Simulation summary

formula, case, theory, remark, principal component of A(¹⁷⁷Hf) with the smallest absolute value [MHz], hafnium-177 hyperfine interaction tensor eigenvalue with the middle absolute value [MHz], ¹⁷⁷Hf HFC principal value Aii (greatest in magnitude) [MHz]
m-hafnium(IV) oxide, "substitutional Nb on the Hf site neighboring substitutional F on the O site, charge -1, spin 1/2, on the O site with 3 Hf at a mean 2.08 Å, about C1 symmetry, nucleus: Hf with 7 O at 2.04 to 2.29 Å, 3.31 Å from the atom with the most spin", DFT-HSE06, hardly checked against measurements for such a metal; this charge is never the stable one; the isotropic part lacks core polarization, 7.09, 7.24, 8.32